Computed values

barium zinc indium germanide (Ba6Zn3InGe4) [C2, monoclinic] / PBEsol / enthalpy of formation -0.48 eV atom⁻¹
Pt3Zn2O8 [C2/m] / MACE-MPA-0 (machine-learned potential) / enthalpy of formation -0.91 eV atom⁻¹